DFT results

RPBE//rev-vdW-DF2 predicts that Co(CO)3(NO)* dissociation to Co(CO)2(NO)* and CO* on the Si-terminated CoSi2(111) surface at a precoverage of 5.4 Co nm⁻² (periodic surface cell of 1.12 square nanometres) (remark: no saddle was found on the path) has an energy of the proposed path's top relative to the gas-phase reactant of -1.23 eV.